Q: What does r2SCAN with HSE06 band edges give for Ti on Sc's site in cubic Sc2O3 [Ia-3] (on the 8a site with 6 O neighbours at a mean 2.12 Å) (remark: less sure for a partly filled d or f shell; the host's gap may be too narrow; this method missed its lab check)?
A: The transition level above valence band (+1/0) is 3.95 eV, the transition level below conduction band (+1/0) is 1.75 eV, the transition level above valence band (0/-1) is 5.21 eV and the transition level below conduction band (0/-1) is 0.48 eV.

Q: What does RPBE give for Ru self-interstitial migration along the CsCl-type RuAl Σ3[1-10](111) STGB (remark: not checked against measurements)?
A: The migration barrier (along [1-10]) is 1.88 eV, the migration barrier (along [11-2]) is 1.88 eV, the migration barrier in the easiest direction minus the bulk's is 1.82 eV and the migration barrier in the easiest direction minus the bulk's, plus the segregation energy is -2.10 eV.

Q: What does scalar-relativistic ωB97M-V give for an isolated Ru⁰–Au⁰ atom pair (lowest-energy electronic solution found, vs. two non-interacting atoms) (remark: not checked against measurements)?
A: The interaction energy (0.9 Å apart) is 428.9 eV, the interaction energy (1 Å apart) is 261.6 eV, the interaction energy (1.1 Å apart) is 162.8 eV, the interaction energy (1.2 Å apart) is 103.1 eV, the interaction energy (1.3 Å apart) is 66.03 eV and the interaction energy (1.4 Å apart) is 42.25 eV.

Q: What does optB88-vdW//r2SCAN+rVV10 give for the reaction Hf(NMe2)4 → HfC8H24N4(H2)* (in which the surface's O-H bond parts, with what it took from the surface in brackets; Hf(NMe2)4 = tetrakis(dimethylamido)hafnium) on W native oxide, modeled as a-WO3 with 4.1 OH/nm² (1.46 nm² of surface per supercell) (remark: not checked against measurements; one patch of a glass that a learned potential made)?
A: The reaction energy (from the separated reactants to the adsorbed products) is -3.56 eV.

Task: estimate the r²SCAN result for Y vacancy in Al3Y [P63/mmc] (remark: not checked against measurements; a lower path may exist; an unusually large prefactor, for which the harmonic approximation is untested).
Answer: Vineyard attempt frequency (along c) 3500 THz

Q: What does LAK on r2SCAN geometries give for an O vacancy holding one H (charge 0; as H on metal; the missing O was bonded to 1 Ga and 2 Zn; nearest metals Ga at 1.8 Å, Zn at 1.9 Å, Zn at 2.1 Å, Zn at 2.8 Å and Zn at 3.8 Å) in a-InGaZnO4 at a low density of 5.24 g/cm³ (remark: not checked against measurements; a learned potential made the glass; it may ionize in a larger cell; this form is never the stable one in HSE06)?
A: The standard deviation of the whole ESR pattern from In, Ga and H hyperfine splittings is 54.8 mT, the standard deviation of the whole ESR pattern from In, Ga and H hyperfine splittings (without the nucleus that adds most) is 8.9 mT and the participation ratio of the spin (as a share of a cell of about 170 atoms) is 0.049.

Task: estimate the RPBE//PBE0-D3(BJ) result for the gas-phase reaction Co(EtCp)2 → Co(EtCp)(CH3) + cyclo[C(CH2)CHCHCHCH] (remark: not checked against measurements; a ground state's spin is unsure).
Answer: reaction enthalpy at 298 K 244.4 kJ/mol

Task: estimate the detailed balance with unit sticking on rev-vdW-DF2 result for HMe-amd adsorbed on Al/Co-terminated CoAl(110) (HMe-amd: N,N'-dimethylacetamidine) (remark: this method missed its lab check on binding energies).
Answer: log10 of the desorption rate constant in s⁻¹ (200 °C) 1.2, log10 of the desorption rate constant in s⁻¹ (300 °C) 4.5 and log10 of the desorption rate constant in s⁻¹ (400 °C) 6.8

Q: What does scalar-relativistic r2SCAN give for an isolated Cl⁰–Ar⁰ atom pair (lowest state found, head-on (180° c.m. scattering), c.m. energies) (remark: not checked against measurements)?
A: The distance of closest approach (at 1 eV) is 2.171 Å, the distance of closest approach (at 3 eV) is 1.904 Å, the distance of closest approach (at 10 eV) is 1.572 Å, the distance of closest approach (at 30 eV) is 1.252 Å, the distance of closest approach (at 100 eV) is 0.966 Å and the distance of closest approach (at 300 eV) is 0.700 Å.

Task: estimate the DLPNO-CCSD(T)/CBS//B3LYP-D4 plus ωB97M-V/SMD solvation result for the aqueous-phase scission of the Si-C linkage by NH2O⁻ in the SiF3-CH3 cluster representing an organosilicate low-κ dielectric (3 additional explicit H₂O, etchant at 1 mol L⁻¹, associative reaction path) (remark: this method missed its lab check; the change with temperature is unreliable).
Answer: log10 of the Eyring rate per bond in s⁻¹ (80 °C, 1 mol/L of etchant) -7.6

Task: estimate the GGA-PBEsol result for Mo_3 on θ-TaN(0001) terminated by 1 ML NH at the next N sites (remark: an idealized termination; the same calculation in r2SCAN+rVV10 missed its lab check; reactions weren't searched for, so a lower one may exist).
Answer: energy of a form that breaks surface bonds, relative to the lowest intact form -1.34 eV

Q: What does TASK give for L12 Rh3Ti (remark: not checked against measurements)?
A: The ballistic conductance per area (across the (001) plane) is 1.08 ×10¹⁵ S/m², the ballistic conductance per area (across the (110) plane) is 1.07 ×10¹⁵ S/m², the ballistic conductance per area (across the (111) plane) is 1.10 ×10¹⁵ S/m² and the ballistic conductance per area (mean over all planes) is 1.08 ×10¹⁵ S/m².

Q: What does r²SCAN give for Ir on Si's site in beta-Si3N4 [P63/m] (net spin 1 μB at charge -2 and 0 μB at charge -3, in a metastable form at charge -2) (remark: the spin is unsure; this method missed its lab check)?
A: The transition level above valence band (-2/-3) is 3.62 eV and the transition level below conduction band (-2/-3) is 1.37 eV.

Task: estimate the rev-vdW-DF2 result for the band of the rock of CH3 bonded to N (the 3rd highest in wavenumber of 4 such; one mode per cell) at the reacting site before the step O-H* + O-SiMe2(NMe2)* → (O)2SiMe2* + HNMe2 (earlier: SiMe2(NMe2)2 binds at O-H and loses NMe2 as HNMe2) on amorphous SiO2 surface carrying 4.1 × 10¹⁴ OH/cm² (computational cell 1.5 nm² in area) (remark: such values missed their lab check in r2SCAN+rVV10; one small patch, and a learned potential made the glass).
Answer: harmonic wavenumber 1081 cm-1

Q: What does transition-state theory on r2SCAN+rVV10 (no better than guessing on published processes) give for the initial uptake of bis(ethylcyclopentadienyl)ruthenium after the inhibitor butanethiol (100 Pa; a layer with a one-molecule gap in each cell wherever it stays) on pristine TiN(100) compared to amorphous Si3N4 bearing NH2 (4.3 nm⁻²) and NH (4.3 nm⁻²) (precursor partial pressure 10 Pa) (remark: this method missed its lab check on sticking probabilities; first steps on ideal surfaces, not a film's selectivity; one patch of a glass that a learned potential made; the slab has a lower form; this approach missed its lab check on selectivity; uptake on Si3N4 is rough; uptake on TiN(100) is rough)?
A: The log10 of the uptake rate on TiN(100) over that on Si3N4 (150 °C) is -7.1, the log10 of the uptake rate on TiN(100) over that on Si3N4 (250 °C) is -5.7 and the log10 of the uptake rate on TiN(100) over that on Si3N4 (350 °C) is -4.7.

Q: What does scalar-relativistic CCSD(T) give for an isolated N⁰–Br⁰ atom pair (lowest state found, head-on (180° c.m. scattering), c.m. energies) (remark: not checked against measurements)?
A: The distance of closest approach (at 1 eV) is 1.408 Å, the distance of closest approach (at 3 eV) is 1.341 Å, the distance of closest approach (at 10 eV) is 1.209 Å, the distance of closest approach (at 30 eV) is 1.042 Å, the distance of closest approach (at 100 eV) is 0.825 Å and the distance of closest approach (at 300 eV) is 0.604 Å.

Q: What does transition-state theory with Eckart tunneling on CCSD(T)//ωB97X-D3(BJ) give for the protonolysis reaction Al(CH3)3(g) + N2H4(g) → Al(NH2NH)(CH3)2(g) + CH4(g) (remark: the same calculation in ωB97M-V missed its lab check on rates)?
A: The log10 of the rate constant in cm³ molecule⁻¹ s⁻¹ (100 °C, high-pressure limit) is -16.8, the log10 of the rate constant in cm³ molecule⁻¹ s⁻¹ (200 °C, high-pressure limit) is -16.2, the log10 of the rate constant in cm³ molecule⁻¹ s⁻¹ (300 °C, high-pressure limit) is -15.7 and the log10 of the rate constant in cm³ molecule⁻¹ s⁻¹ (400 °C, high-pressure limit) is -15.4.

Q: What does HSE give for a Si atom (bonded to 4 C at 1.88 to 1.89 Å; 5.8 Å into the 4H-SiC from the interface at the Si face (0001) of 4H-SiC) in a stack of Al2O3 layer on the 4H-SiC(0001) surface (remark: one small model of the interface)?
A: The intrinsic-atomic-orbital (IAO) charge of Si (ground state) is 1.07 e.

Q: What does r²SCAN give for a freestanding (100) thin film (t = 0.71 nm) of CoSi2 [Fm-3m] (5 atomic layers, Si-terminated on both sides, ordered N adlayer of 7.1 atoms/nm² on the top surface, T = 300 K, transport along [011]) (remark: not checked against measurements)?
A: The ballistic conductance per width (Fermi level shifted by -0.2 eV) is 4.43 G₀/nm, the ballistic conductance per width (Fermi level shifted by -0.1 eV) is 4.27 G₀/nm, the ballistic conductance per width (Fermi level shifted by +0.1 eV) is 4.44 G₀/nm and the ballistic conductance per width (Fermi level shifted by +0.2 eV) is 4.62 G₀/nm.

Q: What does rev-vdW-DF2//r2SCAN+rVV10 give for the reaction Ga* + 3 F* + 2 Hacac(g) → GaF(acac)2(g) + 2 HF(g) at the added Ga atom (originally bonded to 6 F) on GaF3(01-12) with a single extra GaF3 formula unit (periodic surface cell, 2.01 nm² in area) (remark: r2SCAN+rVV10 missed its lab check on which materials etch)?
A: The overall reaction energy per atom removed is 1.32 eV.

Q: What does ωB97M-V/SMD//B3LYP-D4 give for aqueous Ga–N hydrolysis (cluster: Ga(OH)2(H2O)-NHGa(OH)2(H2O), model for: GaN, reagent: H2O, assisting species: NH3) (hydrolytic pathway, 1 M etchant, 3 added explicit waters) (remark: this method missed its lab check; the change with temperature is unreliable; the metal has fewer neighbors than in many solids, so may react far more easily than its film; the metal may hold too few waters; ωB97M-V's barriers on metals are below measured ones; forms with a further bridge, which can be much lower, were left out)?
A: The Gibbs energy barrier at 80 °C (largest rise from the reactants or any minimum reached first) is 65.8 kJ/mol and the log10 of the Eyring rate per bond in s⁻¹ (80 °C, 1 mol/L of etchant) is 3.1.

Q: What does ωB97M-V/SMD//B3LYP-D4 give for the TS2 structure on the Ti–O cleavage pathway of Ti(OH)3-OTi(OH)3 (a molecular model of TiO2) reacting with HCl in water (3 further explicit waters, etchant at 1 mol/L, its parts already together, a path on which the metal first binds the new group; at this point: H transfer)?
A: The Ti-O Wiberg bond order (bond to the leaving group) is 0.49, the intrinsic atomic orbital charge on the central Ti is 1.46 e and the intrinsic atomic orbital charge on the leaving O is -0.78 e.

Task: estimate the transition-state theory on optB88-vdW//r2SCAN+rVV10 result for bis(tert-butylimido)bis(dimethylamido)molybdenum adsorbed on a full inhibitor layer of aniline (bound by aniline → C6H6N* + ½ H2; 2.0 per nm²) on bare W(110) surface (A = 1.48 nm², P = 10 Pa) (remark: not checked against measurements; with estimated vibrations).
Answer: log10 of the equilibrium fractional coverage by the intact molecule, ignoring reactions (250 °C) -4.4

Task: estimate the harmonic transition-state theory on rev-vdW-DF2 result for the reaction acac* → CH3C(O)CHC(CH2)O* + H* on Ru(10-15) (acac: acetylacetonate) (remark: this method missed its lab check on barriers).
Answer: log10 of the forward rate constant in s⁻¹ (200 °C) 9.1, log10 of the forward rate constant in s⁻¹ (300 °C) 9.7, log10 of the forward rate constant in s⁻¹ (400 °C) 10.2 and log10 of the backward rate constant in s⁻¹ (300 °C, per site at unit coverages) 6.3

Task: estimate the ωB97M-V/C-PCM//B3LYP-D4 result for the aqueous cleavage of the Si-Si bond of Si(SiH3)2(OH)-SiH3 (a cluster model of silicon) by HF2⁻ (no further explicit waters, etchant at 1 mol/L, associative path) (remark: this method missed its lab check; with so few waters the separated reactants lie too high, so the etchant seems too reactive).
Answer: Gibbs energy barrier at 25 °C (largest rise from the reactants or any minimum reached first) 57.4 kJ/mol and log10 of the Eyring rate per bond in s⁻¹ (25 °C, 1 mol/L of etchant) 2.7

Q: What does PBE0-D3(BJ)//ωB97X-D3(BJ) give for the gas-phase dissociative electron attachment e⁻ + GaCpCl2 → GaCl2 + Cp⁻ (remark: not checked against measurements)?
A: The thermochemical threshold energy at 0 K is 0.84 eV.

Q: What does r2SCAN+rVV10 give for the band of the rock of NH2 bonded to Al (mixed with the Al-N stretch of NH2 bonded to Al; motion of the slab's own bonds; 4 modes per cell) at the reacting site before the step N-H* + Hf(NEtMe)4 → N-Hf(NEtMe)3* + HNEtMe on NH2/H-terminated AlN(10-10) (one NH2 on each surface Al, one H on each surface N) (computational cell 0.9 nm² in area) (remark: less sure, as it couples to atoms that were held)?
A: The harmonic wavenumber (intensity-weighted mean) is 732 cm-1 and the harmonic wavenumber with D in place of H is 586 cm-1.

Q: What does B2GP-PLYP-D3(BJ)//ωB97X-D3(BJ) give for the gas-phase dissociative ionization e⁻ + TeH(vinyl) → Te(vinyl) + H⁺ + 2 e⁻ (remark: not checked against measurements)?
A: The thermochemical threshold energy at 0 K is 16.16 eV.

Q: What does LAK with a full core hole on r2SCAN geometries give for an O atom (of a hydroxyl; neighbours Zn at 2.01 Å (which has 5 O), Zn at 2.04 Å (4 O), Zn at 2.08 Å (5 O); H at 1.007 Å; 1.01 Å from the defect) at interstitial H (charge +1; as a hydroxyl; nearest metals Zn at 2.3 Å, Zn at 2.3 Å, Zn at 2.5 Å, In at 2.6 Å and In at 2.7 Å) in amorphous In-Ga-Zn oxide (In:Ga:Zn = 3:1:2) (1 eV broadening, energy scale calibrated to ZnO's measured peak) (remark: such values missed their lab check; a learned potential made the glass)?
A: The onset of the O K-edge absorption (where the cross-section reaches 0.25 Mb) is 533.93 eV, the centroid of the O K-edge absorption (over 528 to 548 eV) is 539.72 eV and the peak energy of the O K-edge absorption (the only peak) is 539.5 eV.

Q: What does r²SCAN give for interfacial O at coincident Ru(0001)/3C-SiC(111) (Si-terminated) (Γ = 1/0.76 atoms/nm², 4:3 interface supercell, twisted by 30°, SiC lattice strained 1.4% and 1.4%) (remark: not checked against measurements; an idealized interface, with no sites tried inside the SiC)?
A: The free-surface segregation energy from an interstitial site in bulk Ru (negative if bound) (solute on the Ru fracture surface) is -4.30 eV.

Q: What does ωB97M-V//ωB97X-D3(BJ) give for gaseous HfCp2F⁺ (cation of: bis(cyclopentadienyl)fluorohafnium)?
A: The ground-state spin multiplicity is 1.

Q: What does GGA-PBEsol give for a step kink (step edge ∥ [011]) on the (100) surface of Cu [Fm-3m] (9-fold coordinated Cu site (neighbors within 3.03 Å) on vicinal (29 -5 3) with 9.1 Å wide terraces and a kink–kink distance of 10.1 Å, no reconstruction)?
A: The outward displacement from the bulk site (normal to the vicinal surface) is 0.01 Å, the mean change in its bond lengths from the bulk is -0.3 % and the centre of its occupied d states (relative to the Fermi level) is -2.56 eV.